First-principles data

Compound; Symmetry; Functional; Result
GaAlN2; P4/mmm, no. 123; PBE+D3; calculated energy gap 0.9 eV
ZnMgO2; P3m1, no. 156; DFT (LDA); εs 7